{"formula": "Zr4MgSn", "sg": "I422", "xc": "GGA-PBEsol", "electronic density of states near the Fermi level (within about 0.2 eV) [states/eV per atom]": 1.014, "polycrystalline shear modulus in the Voigt-Reuss-Hill approximation [GPa]": 38.35, "Young's modulus (Voigt–Reuss–Hill average) [GPa]": 101.6, "single-crystal elastic constant C11 [GPa]": 118.6, "single-crystal elastic constant C12 [GPa]": 87.34, "single-crystal elastic constant C13 [GPa]": 75.00}
{"formula": "Ba2SrCa", "sg": "P4mm", "xc": "GGA-PBEsol", "product of resistivity and electron mean free path in the ab plane [10⁻¹⁶ Ω m²]": 45.89, "ρλ along the c-axis [10⁻¹⁶ Ω m²]": 42.06, "ν (Hill average)": 0.273}
{"formula": "RhSn2", "sg": "I4/mcm", "xc": "RPA@r²SCAN", "remark": "doubtful: it includes the strain energy of another functional's geometry", "heat of formation [eV/atom]": -0.45}
{"formula": "Li2Sc2STe3", "sg": "C2", "xc": "GGA-PBEsol", "bulk elastic modulus [GPa]": 28}
{"formula": "Cd2Hg2Se2STe", "sg": "Pm", "xc": "Stillinger-Weber (force field)", "average volume per atom [Å3/atom]": 28.5}
{"formula": "Ba2Pb2SbSe2Br", "sg": "I4/mmm", "xc": "HSE", "harmonic average of the effective mass of holes over crystal directions [mₑ]": 0.382, "ω_max(Γ) of the simulation cell [cm-1]": 148.5}
{"formula": "ScNbC2", "sg": "R-3m", "xc": "LDA", "calculated E_gap [eV]": 0.00}
{"formula": "Y2ScInN4", "sg": "Cmmm", "case": "uniaxial [010] strain of -3%, laterally clamped", "xc": "mBJ", "calculated E_gap [eV]": 1.76}
{"formula": "Sr2Ca2SbBiO", "sg": "I4mm", "case": "-2% strain applied along the [001] axis", "xc": "MS-PBEl", "strain energy E_s [meV per atom]": 2.730, "longitudinal stress in uniaxial tension (+) or compression (−) [GPa]": -1.462}
{"formula": "NiIn2", "sg": "Fm-3m", "xc": "r²SCAN", "average volume per atom [Å3/atom]": 19.5}
{"formula": "YBi3O4Se2", "sg": "Amm2", "case": "(001)-plane biaxial strain: +1%", "xc": "r²SCAN", "calculated min. direct gap [eV]": 2.205}
{"formula": "LaHfGa2", "sg": "Cmmm", "xc": "PET-MAD-S 1.6 (machine-learned potential)", "average volume per atom [Å3/atom]": 22.0}
{"formula": "LuAuTe2", "sg": "R-3m", "xc": "HSE", "calculated min. direct gap [eV]": 2.238}
{"formula": "Sr2TiNbO6", "sg": "I4/m", "xc": "PBEsol+DMFT", "calculated E_gap [eV]": 0.00}
{"formula": "Sc2HfO", "sg": "P63/mmc", "xc": "LDA", "electronic density of states near the Fermi level (within about 0.2 eV) [states/eV per atom]": 0.776}
{"formula": "Cs2Na2HgP2", "sg": "R-3m", "xc": "BLYP+D3(BJ)", "average volume per atom [Å3/atom]": 34.4}
{"formula": "Pb4Hg3S6Se", "sg": "R3m", "case": "pressure: 1 GPa", "xc": "HSE", "calculated min. direct gap [eV]": 1.087}
{"formula": "zirconium disilicide", "sg": "Cmcm", "xc": "GGA-PBEsol", "electronic density of states near the Fermi level (within about 0.2 eV) [states/eV per atom]": 0.227, "Drude ħω_p (rms average over x, y and z) [eV]": 3.579, "orientation-averaged ρλ product [10⁻¹⁶ Ω m²]": 24.93}
{"formula": "SrInFeF6", "sg": "P3m1", "case": "with the lattice vectors of BaInFeF6", "xc": "r²SCAN+rVV10", "net magnetization [μ_B/atom]": 0.56}
{"formula": "Cs2ZnF4", "sg": "I4/mmm", "xc": "GGA-PBEsol", "electron effective mass [mₑ]": 0.45}
{"formula": "RbPtO6Cl", "sg": "P312", "case": "+0.5% strain applied along the [0001] axis", "xc": "r²SCAN0+SOC", "calculated min. direct gap [eV]": 4.381}
{"formula": "indium arsenate", "sg": "Cmcm", "xc": "DD-PBE0", "calculated E_gap [eV]": 4.75}
{"formula": "MoAl", "sg": "Cm", "xc": "r²SCAN", "average Mo-site bond length (first coordination sphere) [Å]": 2.820}
{"formula": "La6N4SO", "sg": "C2/m", "xc": "GGA-PBEsol", "average volume per atom [Å3/atom]": 18.9}